- amorphous SiO2 with 4.1 OH per nm², reaction O-[C3H9Si]* + Hf(OiPr)4 → O-Hf(OiPr)3* + [C3H9Si]OiPr (Hf(OiPr)4 = tetraisopropoxohafnium) at a full inhibitor layer of (dimethylamino)trimethylsilane (bound by SiMe3(NMe2) + H* → SiC3H9* + C2H7N; 2.8 per nm²), less one molecule per cell,, 1.45 nm² cell, gas at 10 Pa: transition-state theory on ωB97M-V//r2SCAN+rVV10 (remark: not checked against measurements; crowded by its periodic images; from a constrained structure, not a true saddle; one patch of a glass that a learned potential made; the slab has a lower form; the top may be a constrained point on the way into the layer; with estimated vibrations) log10 of the net rate per site in s⁻¹, ignoring competing reactions (150 °C) 0.2, log10 of the net rate per site in s⁻¹, ignoring competing reactions (250 °C) -0.8, log10 of the net rate per site in s⁻¹, ignoring competing reactions (350 °C) -1.5